Crystal & Case & Theory & Remark & H–C distance between the reacting atoms in the transition state [Å] & Ru–O distance between the reacting atoms in the transition state [Å] & O–H distance between the reacting atoms in the transition state [Å] & Reacting Ru-C distance at the transition state, shortest of 5 [Å] & Reacting Ru-C distance at the transition state, longest of 5 [Å] \\
\hline
a-SiO₂ with an OH site density of 4.1 sites/nm² & reaction O-H* + Ru(EtCp)(dmpd) → O-Ru(EtCp)* + Hdmpd (Ru(EtCp)(dmpd) = (2,4-dimethylpentadienyl)(ethylcyclopentadienyl)ruthenium) at a full inhibitor layer of acetic acid (bound by AcOH + OH* → C2H3O2* + H2O; 3.4 per nm²), less one molecule per cell,, simulation cell cross-section 1.45 nm² & r2SCAN+rVV10 & one patch of a glass that a learned potential made; the slab has a lower form & 1.57 & 2.25 & 1.09 & 2.17 & 3.51 \\